DFT results

At the rev-vdW-DF2 on r²SCAN+rVV10 geometries level, one Ar atom in amorphous SiO2 of ordinary density, built by bond switching (at one cell's bottleneck, in a ring of 7 Si and 7 O atoms, centred 2.22 Å from the nearest atom of the undisturbed glass, closest contact Ar to O 2.62 Å) (remark: the same calculation in r2SCAN+rVV10 missed its lab check on average over such films; the glass is a bond-switching model) shows an Ea for permeation (highest transition state on the easiest route through the glass vs. the free gas) of 1.42 eV and a bottleneck energy of the easiest diffusion path through the glass, relative to the most stable site of 1.67 eV.
According to HSE06 (relaxed in HSE06), interstitial molecular O2 in amorphous gallium zinc oxide (Ga:Zn = 5:1) (site beside a cavity, triplet O2 when q = 0, no metal–O bond at either end, n-type limit with EF at the CBM, vs. O2 gas) (remark: a learned potential made the glass; not checked against measurements, and a related check on crystals missed; without dispersion; one site in one model) has a formation energy in charge state 0 of 1.04 eV, a formation energy in charge state -1 of -0.04 eV and a formation energy in charge state -2 of -0.66 eV.
At the B2GP-PLYP-D3(BJ)//ωB97X-D3(BJ) level, gaseous AlBr (name: aluminium monobromide) (remark: not checked against measurements) shows an electron affinity (vertical) of 0.11 eV, an adiabatic electron affinity (EA_a) of 0.22 eV and a first VDE of the corresponding monoanion of 0.31 eV.
According to r²SCAN+rVV10, the etch step *RuOF2 + *F → RuOF3(g) (the Ru is an adatom, and takes F from the terrace) on Ru(0001) with 8.9 F per nm² on its terrace (1.01 nm² cell) (remark: not checked against measurements; the open-shell product is less sure) has a reaction energy to the separated products of 3.47 eV and a desorption energy (E_des) of the gas-phase product of 4.02 eV.
According to r²SCAN + harmonic transition-state theory, O vacancy in the vicinity of the a-SiO2/a-Hf0.5Zr0.5O2 interface (0.3 Å into the amorphous Hf0.5Zr0.5O2 from interface 1, total charge +1, reaction: H in the O vacancy → the vacancy + H on a nearby anion) (remark: one path at one site in one model; only H's modes are counted, with one too many at the saddle; no tunnelling; not checked against measurements) has a factor by which the forward reaction is faster with hydrogen than with deuterium at 125 °C of 1.4 and a factor by which the forward reaction is faster with hydrogen than with deuterium at 400 °C of 1.2.
At the PBEsol on r²SCAN+rVV10 geometries level, a suspended 4-cation-layer-thick TiO2 membrane cut parallel to the (101) plane of anatase (I41/amd) (double-sided adsorption, 2 H2O per side per (2×1) cell of 39 Å²) (remark: not checked against measurements; sensitive to the arrangement of H) shows an absolute vacuum-level difference between the two surfaces of 0.01 eV.
At the CCSD(T)//ωB97X-D3(BJ) level, the gas-phase dissociative ionization e⁻ + SiMe2(tBu) → SiMe(tBu) + CH3⁺ + 2 e⁻ (remark: not checked against measurements) shows a thermochemical threshold Eth(0 K) of 12.51 eV.
At the r²SCAN level, an O atom (bonded to 1 In and 2 Ga; 3.67 Å from the defect) at interstitial H (charge -1; as a hydroxyl; nearest metals Ga at 2.4 Å, Zn at 2.7 Å, Ga at 2.8 Å, Zn at 2.8 Å and Zn at 3.0 Å) in amorphous 3:1:1 indium-gallium-zinc oxide (remark: not checked against measurements; a learned potential made the glass; it may ionize in a larger cell; metals trap two of the electrons, and in HSE06 such forms are almost never as stable as charge +1; includes a lasting rearrangement of the glass; without the cell's charged background, about 0.2 eV higher per unit of positive charge; with the core hole its sign may differ) shows an initial-state O 1s core-level shift (CLS) from the mean O binding energy in the defect-free film of -0.22 eV and an initial-state chemical shift of the O 1s XPS binding energy from the same atom's defect-free value of 0.22 eV.
According to r²SCAN+rVV10, a single Ru adatom on Ir(111) (remark: functionals disagree on its spin) has a distance to the closest Ir atom at the energetically most favorable site of 2.47 angstrom, a perpendicular height over the clean surface's highest atom, in the most favorable site of 1.89 angstrom, a QTAIM (Bader) charge at the minimum-energy site of 0.34 e, an unsigned Hirshfeld spin moment of the adatom in its ground-state adsorption site of 2.31 μB and an energy cost of moving from the fcc to the hcp hollow of -0.067 eV.
At the optB88-vdW//rev-vdW-DF2 level, the reaction Rh(EtCp)(chd)* → Rh(cyclo[C(CHCH3)CHCHCHCH])(chd)* + H* on Rh(111) (chd: 1,3-cyclohexadiene) (remark: the same calculation in rev-vdW-DF2 missed its lab check) shows an activation energy from the adsorbed reactant of 0.45 eV and an Ea,app (from the gas-phase reactant) of -1.07 eV.
According to PBEsol on rescaled r²SCAN geometries, an excess nitrogen atom in a-Ti42Si8N50 (in one cell, at the highest saddle of the easiest endless path, with nearby atoms Ti 1.89, Ti 1.99, Si 2.21 Å away, without zero-point energy) (remark: not checked against measurements; the glass itself settled at a site, which makes this unsure; exchange with the host's own atoms wasn't searched, and may be easier; for H in metallic glasses such barriers are mostly above the measured ones; a learned potential made the glass) has an activation energy for diffusion of 3.30 eV.
At the ωB97X-D3(BJ) level, the post-reaction complex for the gas-phase ligand metathesis MoF5 + BH3 → MoHF4 + BH2F (doublet state) shows a Mo–F distance (bond broken in the reaction) of 2.20 angstrom, a Mayer bond order for the molybdenum–fluorine bond that undergoes cleavage in the reaction of 0.28, a B–H distance (bond broken in the reaction) of 4.11 angstrom, a Mayer bond order for the boron–hydrogen bond that undergoes cleavage in the reaction of 0.00, a molybdenum–hydrogen distance for the bond that the reaction forms of 1.66 angstrom and a Mo-H Mayer bond order (bond formed by the reaction) of 0.96.
According to r²SCAN, a Ga atom (neighbours O at 1.82, 1.86, 1.86 and 1.91 Å; nearest metal Zn at 2.82 Å; 2.09 Å from the defect) at an O vacancy (charge +1; the missing O was bonded to 2 Ga and 1 Zn; nearest metals Ga at 1.6 Å, Zn at 1.8 Å, Ga at 2.1 Å, Zn at 3.4 Å and Zn at 3.4 Å) in amorphous Ga-Zn-O with Ga:Zn = 1:5 (remark: not checked against measurements; a learned potential made the glass; this method's Ga and In couplings were 30 to 70% too small in two measured radicals; the isotropic part lacks core polarization; this form is never the stable one in HSE06) has a ⁶⁹Ga isotropic hyperfine coupling constant of -28.2 MHz, a principal ⁶⁹Ga hyperfine coupling constant of smallest magnitude of -27.9 MHz, a ⁶⁹Ga hyperfine tensor eigenvalue of second-largest magnitude of -28.1 MHz and a largest-magnitude principal component of the gallium-69 hyperfine interaction of -28.7 MHz.
At the ωB97X-D3(BJ) level, gaseous CHClBr2⁺ (doublet, rearranged, cation of: dibromochloromethane) shows a net Hirshfeld charge on the C atom of 0.02 e, a net Hirshfeld charge on the H atom of 0.11 e, a net Hirshfeld charge on the Cl atom of 0.13 e, a Hirshfeld partial charge on each bromine atom of 0.37 e, a spin population (Hirshfeld) of the carbon atom of 0.02 and a spin population (Hirshfeld) of the hydrogen atom of 0.00.
According to DD-PBE0 on HSE06 geometries, Ti_i in GaN (charge +1, spin 3/2, about C3v symmetry, nucleus: Ti with 6 N at 2.18 to 2.38 Å and 6 Ga at 2.34 to 2.56 Å, part of the defect and with the most spin) (remark: transition-metal guests' couplings missed their lab check; the ground state is unsure; much of the isotropic part may be the PAW potential's error; the orbital term is left out, and may be large) has a ⁴⁷Ti isotropic hyperfine coupling constant of 22.8 MHz.
According to r²SCAN+rVV10, zinc blende Al0.75Sc0.25N with Zn on 18.8% of the cation sites and compensating vacancies on 6.25% of the N sites (stress-free, one quasi-random Al27Sc12Zn9N45 cell) has a cell volume normalised by the number of cation sites of 23.33 Å3.
At the ωB97M-V//ωB97X-D3(BJ) level, F loss from CH2F2⁺ to give CH2F⁺ in the gas phase (remark: not checked against measurements) shows a D(0 K) of 1.65 eV.
According to HSE, RbAg5Se3 [P4/nbm] (r2SCAN structure) (remark: its Fermi surface is small, so slight doping could change this greatly) has a Sharvin conductance per unit area through the (001) plane of 0.00217 ×10¹⁵ S/m², a Sharvin conductance per unit area through the (100) plane of 0.00299 ×10¹⁵ S/m², a Sharvin conductance per unit area through the (110) plane of 0.00290 ×10¹⁵ S/m², a Sharvin conductance per unit area through the (101) plane of 0.00286 ×10¹⁵ S/m² and a Sharvin conductance per unit area through the (111) plane of 0.00284 ×10¹⁵ S/m².
According to detailed balance with unit sticking on r²SCAN+rVV10//rev-vdW-DF2, SiH2I2 adsorbed on Si-terminated IrSi(011) (axes b < a < c) (remark: the same calculation in rev-vdW-DF2 missed its lab check on binding energies; some starts fell apart, so it may be short-lived) has a log10 k_des(200 °C) in s⁻¹ of 8.1, a log10 k_des(300 °C) in s⁻¹ of 9.5 and a log10 k_des(400 °C) in s⁻¹ of 10.5.
According to HISS, P_Al in alpha-Al2O3 (total magnetic moment 0 μB for q = +2 and 1 μB for q = +1) (remark: one charge is never the lowest (negative U); such barriers missed their lab check, and real ones can be far lower) has an Eb,p (classical, CC diagram, q = +1 before capture) of 1.31 eV.
According to HSE06 (relaxed in HSE06), O interstitial in amorphous In-Ga-Zn-O (In:Ga:Zn = 3:2:1) (at a site where it rests at charge 0 as a peroxide ion, with O bonded to In at 2.13 Å, and O bonded to In at 2.26 Å, In at 2.36 Å, In at 2.37 Å) (remark: a learned potential made the glass; not checked against measurements, and a related check on crystals missed; one site in one model) has an effective electron–electron correlation energy U of -1.47 eV.
At the r²SCAN level, monoclinic (P21/c) HfO2 with Ce on 6.25% of the cation sites (clamped to the polar phase's (001) plane at -3% biaxial strain, in its own lowest orientation, one quasi-random Hf30Ce2O64 cell) (remark: not checked against measurements) shows a pseudocubic lattice parameter, shortest axis of 4.906 angstrom, an intermediate axis length of the pseudocubic unit cell of 5.110 angstrom and a maximum pseudocubic lattice parameter of 5.452 angstrom.
At the r²SCAN level, wurtzite GaN with B on 8.33% of the cation sites ((0001) film at +1% biaxial strain, one quasi-random Ga44B4N48 cell, uniform polarization reversal through the layered hexagonal structure) (remark: the same calculation in r2SCAN+rVV10 missed its lab check; real films switch at far lower fields) shows an Ec,int from the path's maximum slope, forward direction of 36.6 MV/cm and an ideal coercive field from the steepest point of the switching energy profile, backward of 37.0 MV/cm.
At the HISS level, H interstitial (H_i) near the interface, o-HfO2(100) on a-SiO2 (depth of 0.8 Å in amorphous SiO2 from interface 2, 1 O neighbor(s) in charge state +1, 2 Hf neighbor(s) in charge state -1) (remark: one site in one model; a metastable level in HSE06; the H stays a proton, with its electrons on the stack's own atoms; its depth differs with its charge; the same calculation in HSE06 missed its lab check) shows a (0/-1) charge transition level above the VBM of orthorhombic HfO2 of 3.86 eV.
At the PBEsol on HSE06 geometries level, Cu_Si in Si (charge 0, spin 1/2, about Cs symmetry, nucleus: Si with 1 Cu at 2.28 Å and 3 Si at 2.32 to 2.37 Å, 3.8 Å from the atom with the most spin) (remark: not the lowest state that a search found; not HSE06's ground state; a mean over unlike nuclei or directions; may be spin-contaminated; sensitive to the k-mesh) shows a spin density integrated over the atom's Voronoi cell of 0.030 electrons.
At the PBEsol (partly with r²SCAN force constants) + T-matrix and Boltzmann transport level, Pt on Sn's site in rutile SnO2 [P42/mnm] (neutral, 1e20 defects/cm³) (remark: the same calculation in r2SCAN missed its lab check) shows a 300 K lattice thermal conductivity k⊥c of 29.4 W/m·K and a c-axis lattice thermal conductivity κL at 300 K of 43.2 W/m·K.
According to scalar-relativistic MP2, the B + I system (two neutral atoms in free space) (lowest electronic state found, relative to the separated-atom limit) (remark: not checked against measurements) has an interaction energy ΔE_int at 0.2 Å of 5131.7 eV, an interaction energy ΔE_int at 0.25 Å of 3209.9 eV, an interaction energy ΔE_int at 0.3 Å of 2116.5 eV, an interaction energy ΔE_int at 0.35 Å of 1470.5 eV, an interaction energy ΔE_int at 0.4 Å of 1066.9 eV and an interaction energy ΔE_int at 0.45 Å of 795.7 eV.
At the r²SCAN+rVV10 level, a free-standing (101) film of 8 cation layers cut from polar orthorhombic (Pca21) ZrO2 (polar axis c, at -1.5% biaxial strain, bare, faces named by its polarization as cut) (remark: not checked against measurements; the film left that phase as it relaxed, and what it became depends on the search; the k-mesh can miss a band edge) shows an ionization energy (IE) of the surface toward which the polarization points of 6.16 eV, an ionization potential of the negatively polarized surface of 6.15 eV, an electron affinity (EA) on the face with positive polarisation charge of 2.36 eV, an E_vac − E_CBM at the negative polar face of 2.35 eV and a theoretical bandgap (counting any surface states) of 3.80 eV.
According to optB88-vdW on rev-vdW-DF2 geometries, an ordered monolayer of the thiol C11H24S (R-SH → RS* + ½ H2, R = undecyl) on bare Cu(111) surface (remark: this kind of calculation missed its lab check; without the metal adatoms that real thiolates bind) has an optimal packing density among 3.64, 4.55 and 5.21 (lowest energy per molecule) of 3.64 molecules/nm².
According to CCSD(T)//ωB97X-D3(BJ), gaseous Nb(SH) (name: (sulfanyl)niobium) (remark: not checked against measurements; spin-contaminated) has an electron affinity (vertical) of 1.03 eV.
At the harmonic transition-state theory on rev-vdW-DF2 level, the reaction Pt(CH3)2(cod)* → Pt(CH3)(cod)* + CH3* on Si-terminated PtSi(011) (axes b < a < c) (cod: 1,5-cyclooctadiene) (remark: this method missed its lab check on barriers; it probably has a faster way to split; DFT didn't follow the whole path) shows a log10(kf/s⁻¹) at 200 °C of 8.4, a log10(kf/s⁻¹) at 300 °C of 9.2, a log10(kf/s⁻¹) at 400 °C of 9.7, a log10(k_rev/s⁻¹) at 300 °C, per site at unit coverages of -3.5 and a log₁₀ of the surface reaction probability per collision from the gas phase at 300 °C of 0.0.
At the r²SCAN on r²SCAN+rVV10 geometries level, the reaction Si-H + HF → Si-F + H2 of one molecule with one Si-H bond in hydrogenated amorphous silicon carbonitride (SiCN:H) with 21% H (modelled as Si46N32C26H28) (at one 1.49 Å bond picked as typical, with the attacked Si bonded to H at 1.49, N at 1.80, C at 1.88 and C at 1.96 Å, and the leaving H to 1 Si) (remark: the same calculation in r2SCAN+rVV10 missed its lab check on reaction energies; the glass is a bond-switching model; this glass's gap and easiest reactions may be those of defects) shows a reaction energy (relative to the gas-phase molecule and pristine glass, by-product in the gas phase, negative if exothermic) of -1.49 eV.